Computed values

Compound & System & Method & Remark & Result \\
\hline
Mg solute atom at the [1$\bar{1}$0]-axis Σ11 symmetric tilt CSL boundary on the (113) plane of fcc Ir & one solute atom per 0.86 nm² & DFT (r2SCAN) & not checked against measurements & E(solute at its most stable site on either fracture surface) − E(solute on a substitutional site in bulk Ir) -1.34 eV \\
(101)-oriented α-cristobalite SiO$_2$ with a single-silanol surface concentration of 4.9 × 10¹⁴ cm⁻² & W atom (in F5W; bonded to 5 F, and to O of the surface) of the adsorbed product of the step O-H* + WF6 → O-WF5* + HF, coverage 0.61 per nm² & r2SCAN on r2SCAN+rVV10 geometries & the product may have lower forms; less sure, as electrons probably drifted into a level that the hole pulls down & W Bader charge (core-hole state, incl. hole charge) 3.23 e; Bader electrons gained by the adsorbate upon core-hole creation (overestimates the charge transfer) 0.44 \\
amorphous SiO2 on amorphous InGaZnO4 (model 2) & O atom (bonded to 2 Si at 1.60 to 1.62 Å with an angle of 159°; 2.1 Å from the defect's centre; 2.5 Å into the amorphous SiO2 from the interface) at an O vacancy (charge 0; 0.4 Å into the amorphous SiO2 from the interface) in a stack & PBEsol ΔSCF on HSE06 geometries & atoms' shifts narrowly missed their lab check; one small model of the interface; includes a wider rearrangement of the stack; includes this model's interface dipole & O 1s binding energy shift relative to the average inside the defect-free amorphous InGaZnO$_4$ 1.51 eV; O 1s ΔBE (initial-state part, ref. mean BE inside a-InGaZnO$_4$ without the defect) 0.05 eV; final-state term in ΔE$_B$(O 1s), taking the interior mean of the defect-free amorphous InGaZnO$_4$ as zero 1.46 eV \\
a-Si$_3$N$_4$ surface bearing 4.3 NH$_2$ groups and 4.3 NH groups per nm² & reaction N-H* + Hf(OtBu)4 → N-Hf(OtBu)3* + tBuOH (Hf(OtBu)4 = tetrakis(tert-butoxo)hafnium) at a full inhibitor layer of acetic acid (bound by AcOH + NH2* → C2H3O2* + NH3; 4.3 per nm²), 1.16 nm² cell & HSE06-D3(BJ)//r2SCAN+rVV10 & not checked against measurements; crowded by its periodic images; from a constrained structure, not a true saddle; its edge-sharing tetrahedra may be unusually reactive; one patch of a glass that a learned potential made; the slab has a lower form & energy barrier with respect to the adsorbed state 2.82 eV \\
B_i (intralayer) in free-standing monolayer 2H-MoS$_2$ & - & hybrid DFT (HSE06) & the same atoms are lower as another defect; not checked against measurements & binding energy of the free neutral atom to the sheet (positive if bound) 2.55 eV \\
InGaZnO$_4$ quenched into the amorphous state at 270 K ps⁻¹ & Zn atom (bonded to 4 O; 3.71 Å from the defect) at an O vacancy holding two H (charge 0; as two H on metals; the missing O was bonded to 3 Zn; nearest metals Zn at 1.6 Å, Zn at 2.1 Å, Zn at 2.3 Å, Zn at 3.1 Å and In at 3.7 Å) & LAK on r2SCAN geometries & such values missed their lab check; a learned potential made the glass & ⁶⁷Zn quadrupolar coupling constant C_Q -26.1 MHz \\
HBr adsorbed on the clean Pt(111) surface & coverage 0.94 per nm², reacted: split into Br (on Pt) and H (on Pt), 1 Br-H bond opened & RPBE & - & shortest H-Pt bond length between adsorbate and surface 1.55 angstrom \\
Sn on Mo's site in free-standing monolayer 2H-MoSe2 & - & hybrid DFT (HSE06) & not checked against measurements & formation energy when neutral (from α-Sn and bcc Mo) 4.67 eV \\
diamond cubic silicon & N$_\text{i}$-N$_\text{i}$ pair, charge 0, atom: N with 3 Si at 1.73 to 1.76 Å, part of the defect & r2SCAN ΔSCF & such values missed their lab check; one k-point can split like atoms by about 0.3 eV & N 1s core-level shift with respect to N_Si in the -1 charge state -0.11 eV; initial-state contribution to the N 1s core-level shift relative to substitutional N on the Si site in charge state -1 -0.62 eV; final-state contribution to the N 1s core-level shift relative to N on the Si site in charge state -1 0.51 eV \\
surface reaction Rh(PF$_3$)$_3$(a) → Rh(PF$_3$)$_2$(a) + PF$_3$(a) on Si-terminated MnP-structured RhSi(011) (axes b < a < c) & - & RPBE//rev-vdW-DF2 & this method puts whole depositions too far uphill & reaction energy at infinite separation of the adsorbed species -0.13 eV \\
Au_5 on θ-TaN(0001) terminated by 1 ML NH at the next N sites & lowest form found, unreacted with the surface & DFT-PBEsol & the same calculation in r2SCAN+rVV10 missed its lab check; a larger cell may hold a lower, longer shape; an idealized termination & average adatom–adatom binding energy per atom of the cluster, isolated-adatom reference (positive = attractive) 0.93 eV; binding energy of one atom to the rest of the adsorbed cluster, relative to an isolated adatom (positive if bound) 1.19 eV; excess energy per atom relative to the bulk metal 1.45 eV; cohesive energy per atom of the adsorbed cluster, including its bonding to the surface, vs. free atoms (positive = bound) 2.28 eV; E$_{frag}$ (3 + 2 atoms, fragments adsorbed) 1.24 eV \\
Ru(0001) (clean surface) & surface Ru atom (bonded to 9 Ru, and to Si of the adsorbate; level with the adsorbate-free surface's top heavy atom; one of 3 alike) beside reacted SiCl2 (split into ClSi (on Ru) and Cl (on Ru)), coverage 0.99 per nm² & r2SCAN on r2SCAN+rVV10 geometries & other products may be lower & initial-state Bader charge of Ru (no core hole) -0.23 e; Ru Bader charge (core-hole state, incl. hole charge) -0.50 e; full span of initial-state Ru 3d5/2 XPS shifts within the set of like atoms (highest − lowest) 0.09 eV \\
Si-N bond-breaking reaction in wet etching of silicon nitride by aqueous H$_3$PO$_4$ plus H$_3$O⁺ (cluster model Si(NH$_2$)$_2$(OH)-NHSiH$_3$) & 3 further explicit waters, etchant at 1 mol/L, its parts already together, associative path & ωB97M-V/C-PCM//B3LYP-D4 & this method missed its lab check; probably overstates the barrier, as another protonated group would leave first; ωB97M-V's Si-N barriers are far below those from measured etch rates & activation free energy at 25 °C (largest rise from the reactants or any earlier minimum) 63.9 kJ mol⁻¹; log10 of the pseudo-first-order Eyring rate constant per bond in s⁻¹ at 25 °C and 1 mol/L preassociated etchant 1.6 \\
aqueous cleavage of the Si-C bond of Si(OH)3-CH2SiH3 (a cluster model of SiC or SiCO) by F⁻ with NH4⁺ & 3 further explicit waters, etchant at 1 mol/L, its parts already together, associative path & LC-ωPBE-D3(BJ)/SMD//B3LYP-D4 & this method missed its lab check & ΔG(separated reactants → reactant complex) at 25 °C 19.2 kJ mol⁻¹; activation free energy from the separated reactants to the first transition state (Si–F bond formation) at 25 °C 55.2 kJ mol⁻¹; ΔG of the adduct intermediate with respect to the separate reactants at 25 °C 40.8 kJ mol⁻¹; free energy of the second transition state (Si–C bond breaking and hydrogen transfer) relative to the isolated reactants at 25 °C 154.4 kJ mol⁻¹; ΔG of the product complex vs. separated reactants (25 °C) -53.7 kJ mol⁻¹ \\
isolated neutral Be–K atom pair & lowest electronic state found, relative to the separate atoms & scalar-relativistic PBE0 & not checked against measurements & interatomic potential at 0.7 Å 102.4 eV; interatomic potential at 0.8 Å 68.77 eV; interatomic potential at 0.9 Å 45.70 eV; interatomic potential at 1 Å 30.48 eV; interatomic potential at 1.1 Å 20.70 eV; interatomic potential at 1.2 Å 14.49 eV \\
[SiO$_2$(C$_2$H$_5$O$_2$)(OH)]²⁻ dissolved in water & tetrahedral, singlet, ligand bound by 1 alcohol O, protonated at alcohol O; ligand, in any protonation state: ethylene glycol & ωB97M-V/SMD//B3LYP-D4 with no outer waters & - & HOMO energy -8.604 eV; energy of the lowest unoccupied molecular orbital (which may be diffuse) 1.025 eV; solvation energy from a continuum solvent model -944.7 kJ mol⁻¹; dipole moment (origin at the center of mass) 10.05 D \\
gas-phase addition pathway from OsO$_4$ + HCl to OsO$_3$(OH)Cl & - & ωB97X-D3(BJ) & - & activation entropy at 298 K and 1 bar relative to the separated reactants on the singlet surface -129.2 J/(mol K); zero-point vibrational energy contribution to the enthalpy of activation from separated reactants along the singlet path 1.0 kJ mol⁻¹ \\
HF/GaN(10$\bar{1}$0) (6.1 molecules nm⁻² adsorbed on the clean surface) & reaction HF(g) → HF(surface, split or whole), 0.99 nm² cell & r2SCAN+rVV10 & not checked against measurements & average reaction energy from zero to this coverage -2.85 eV; mean reaction energy between 4.1 nm⁻² and this coverage -2.66 eV \\
[Sr(H$_2$O)$_9$]²⁺ + NO$_3$⁻ = [Sr(NO$_3$)(H$_2$O)$_8$]⁺ + H$_2$O (aqueous) & ligand, in any protonation state: nitrate & PBE0-D3(BJ)/SMD//B3LYP-D4 with no outer waters & the same calculation in ωB97M-V/SMD missed its lab check; the method's mean absolute error on like measurements is 8.8 log units & binding constant expressed as log10 K at 25 °C -0.1 \\
Mo on Te's site beside a vacancy of Te in the same plane in free-standing monolayer 2H-MoTe2 & - & dielectric-dependent range-separated hybrid r2SCAN & such values missed their lab check & double donor level (2+/+) above E$_v$ -0.14 eV; double donor level (2+/+) below E$_c$ 2.04 eV; Fermi-level position of the +2/+1 charge-state transition, with the vacuum level as zero -5.54 eV \\
gaseous HfI3 & name: hafnium triiodide & CCSD(T)//ωB97X-D3(BJ) & not checked against measurements; a ground state's spin is unsure; probably a little low, as the bonds to iodine come out too short & E(neutral) − E(anion) at the anion's equilibrium geometry 1.55 eV \\
NO$_2$/hydroxylated α-Al$_2$O$_3$(0001), bridging OH density 15.3 nm⁻² & coverage 0.73 per nm², intact & r2SCAN+rVV10 & - & shortest H···O hydrogen-bond distance (surface O-H donor) 2.27 angstrom; largest N-O bond length change, adsorbed minus free molecule 0.007 angstrom \\
gaseous NBr & name: nitrogen monobromide & PBE0-D3(BJ)//ωB97X-D3(BJ) & not checked against measurements & vertical ionisation energy (VIE) 10.78 eV; adiabatic ionization energy 10.61 eV; EA (vertical) 0.67 eV; adiabatic electron affinity (optimised anion fragmented but still loosely held together) 1.09 eV; vertical electron detachment energy of the weakly bound anionic fragment complex 3.27 eV \\
Al on Zn's site with added H near the interface of amorphous Al2O3 on amorphous InGaZn4O7 & 0.1 Å into the amorphous InGaZn4O7 from interface 1 & HISS & one site in one model; one charge is only metastable; the passivant doesn't stay bonded at the defect; its depth differs with its charge; the same calculation in HSE06 missed its lab check & E(+2/+1) − E$_V$, with E$_V$ of amorphous InGaZn$_4$O$_7$ 5.81 eV \\